Calculations on Cd3Zn2Se3STe [Cm] (+2% uniaxial strain along [010], other dimensions held) with CHGNet 0.3.0+D3(BJ) (machine-learned potential) (remark: without LO-TO splitting) yield an ω_max(Γ) of 234 1/cm.

Calculations on the zinc cadmium oxide ZnCdO2 [#122] (pressure: 12 GPa) with DFT-r2SCAN yield a cell length a of 5.322 Å, a lattice parameter c of 6.584 Å, a ρ of 7.473 g/cm³, a mean distance to the closest neighbouring atom of 1.997 Å and a mean distance d_avg of the 4 nearest atoms from the Zn site of 1.935 Å.

With DD-RSH-CAM, we obtain for the zinc zirconium titanium nitride Zn2ZrTiN4 [#10] a calculated bandgap energy of 1.99 eV.

Calculations on the lead zinc sulfide PbZnS2 [#31] (pressure: 4 GPa) with DFT-HSE06 yield a calculated lowest direct bandgap of 2.192 eV.

Calculations on ScHOSe [#11] with CAM-B3LYP yield a calculated lowest direct bandgap of 5.773 eV.

With rMGGAC, we obtain for AlGa3AsSb3 [#25] an electron effective mass m* of 0.20 m₀.

With DFT-r2SCAN, we obtain for AgCu2Al [P-6m2] an incompressibility of 127 GPa.

With DFT-r2SCAN, we obtain for TaFePtPd [I-4m2] (-2% biaxial strain in the (001) plane) an out-of-plane strain ε⊥ for the (001) orientation of 2.094 %.

Calculations on intermetallic FeCoPt2Ni4 [#21] with r2SCAN+rVV10 (remark: doubtful: it includes the strain energy of another functional's geometry) yield a ΔHf of -0.15 eV/atom.

With PET-OMat-S (machine-learned potential), we obtain for Ba2TeCl2 [#164] a modulus of rigidity (Hill average) of 12.65 GPa, a Hill-averaged Young's modulus of 33.01 GPa, a c11 of 43.88 GPa, a c12 of 21.22 GPa, a c13 of 21.56 GPa and a c33 of 37.98 GPa.

With DFT-PBEsol, we obtain for the thallium gallium aluminum arsenide Tl2Ga2AlAs5 [#160] an incompressibility of 58 GPa.

With DFT-PBEsol, we obtain for InGaAsSb [#25] (under uniaxial strain of -4.5% in the [100] direction) a lowest optical phonon frequency at Γ (imaginary shown as negative) of 27.76 1/cm.

Calculations on intermetallic ScCuPtSn [#216] with r2SCAN+rVV10 yield a ΔHf of -0.74 eV/atom.

Calculations on intermetallic Zr3Ti2Ag [#123] with MACE-MPA-0 (machine-learned potential) yield an average volume per atom of 20.3 Å³/atom.

With MACE-MPA-0 (machine-learned potential), we obtain for the strontium titanium aluminum oxide Sr3TiAl2O9 [#164] (+0.5% equibiaxial strain in (0001)) an energy relative to the unstrained structure of 0.503 meV/atom and an average in-plane stress (σxx + σyy)/2 (tensile > 0) of 1.383 GPa.

With DFT-r2SCAN, we obtain for the cesium sodium bismuth bromide CsNa2BiBr6 [#146] (-2.4% equibiaxial strain in (0001)) (remark: without LO-TO splitting) an ω_max(Γ) of 177 1/cm.